Computed values

ZrS2 in P-3m1, 1T polytype, in tension along [0001], other stresses relaxed | r²SCAN+rVV10 | interatomic distance of the most elongated Zr-S neighbor pair at 0% strain in tension 2.566 Å | interatomic distance of the most elongated Zr-S neighbor pair at 1% strain in tension 2.566 Å | interatomic distance of the most elongated Zr-S neighbor pair at 2.5% strain in tension 2.567 Å | interatomic distance of the most elongated Zr-S neighbor pair at 5% strain in tension 2.567 Å | interatomic distance of the most elongated Zr-S neighbor pair at 7.5% strain in tension 2.568 Å | interatomic distance of the most elongated Zr-S neighbor pair at 8.8% strain in tension 2.568 Å